Computed values

HSE06 run on V_N near the Al2SiO5/GaN(0001) interface, GaN (000-1) N-face against Al2SiO5, interface 2, 0.8 Å into GaN, site bonded to 3 Ga + 1 Si (remark: one site in one model; one charge is only metastable; includes a wider rearrangement of the stack; this method missed its lab check) finished: thermodynamic charge-state transition energy (+1/-1) measured from the valence band top of amorphous Al2SiO5 = 4.36 eV, E_c − E(+1/-1), amorphous Al2SiO5 = 1.36 eV, 0/-1 CTL relative to the GaN VBM = 3.33 eV, energy from the 0/-1 defect transition level up to the GaN CBM = -0.12 eV, thermodynamic charge-state transition energy (0/-1) measured from the valence band top of amorphous Al2SiO5 = 4.28 eV, E_c − E(0/-1), amorphous Al2SiO5 = 1.43 eV